the gas-phase ion-pair formation e⁻ + SiMe2(SiMe3) → SiMe2⁻ + SiMe3⁺ + e⁻ | PBE0-D3(BJ)//ωB97X-D3(BJ) (remark: not checked against measurements) | thermochemical threshold energy at 0 K 8.21 eV
the gas-phase dissociative ionization e⁻ + SnMe3(OCH2CF3) → SnMe2(OCH2CF3) + CH3⁺ + 2 e⁻ | r2SCAN-D4//ωB97X-D3(BJ) (remark: not checked against measurements) | thermochemical threshold energy at 0 K 12.80 eV